DFT results

| crystal | system | theory | remark | stable charge across the gap of monolayer MoS2 [e] |
|---|---|---|---|---|
| an O vacancy near the interface of amorphous HfO2 on monolayer MoS2 | 4.3 Å into the amorphous HfO2 from interface 2, at a site bonded to 4 Hf | r2SCAN+rVV10 | one site in one model; shallow levels aren't counted; includes a wider rearrangement of the stack; a lower structure may be missing | 2 |
| O vacancy near the interface of an amorphous SiO<sub>2</sub> layer on a MoS<sub>2</sub> monolayer | 2-coordinated site (all Si) in amorphous SiO<sub>2</sub>, 3.2 Å away from interface 2 | HSE06+D3(BJ) | one site in one model; shallow levels aren't counted | 0.00 |